DFT results

When Mo in place of one Ti atom 5.1 Å below the Si/Ti-terminated TiSi(210) surface (axes b < c < a) is calculated with RPBE on rescaled rev-vdW-DF2 geometries (remark: the same calculation in rev-vdW-DF2 missed its lab check on pure metals), the substitution energy (Mo taken from solid Mo, Ti returned to solid Ti) is 0.86 eV.

When Zr in place of one Si atom in the top plane of the Si/Ti-terminated Ti5Si3(0001) surface is calculated with BEEF-vdW on rescaled rev-vdW-DF2 geometries (remark: the same calculation in rev-vdW-DF2 missed its lab check on pure metals), the substitution energy (Zr taken from solid Zr, Si returned to solid Si) is 2.51 eV and the segregation energy (from the like site 5.1 Å deep, negative if this site is favored) is -1.42 eV.

When substitutional Hf on the Ta site 3.7 Å below the N-terminated ε-TaN(10-11) surface is calculated with RPBE on rescaled rev-vdW-DF2 geometries (remark: the same calculation in rev-vdW-DF2 missed its lab check on pure metals), the substitution energy (Hf taken from solid Hf, Ta returned to solid Ta) is -1.21 eV.

We ran r2SCAN+rVV10 on rescaled rev-vdW-DF2 geometries on Sb in place of one Ti atom 4.5 Å below the Si-terminated C49-TiSi2(021) surface (axes a < c < b) (remark: the same calculation in rev-vdW-DF2 missed its lab check on pure metals; the real surface would probably be partly covered by its own adatoms; metastable, as a structure with a displaced host atom lies over 1 eV lower) and found that its substitution energy (Sb taken from gaseous SbH3 minus 3/2 H2, Ti returned to solid Ti) is 4.68 eV.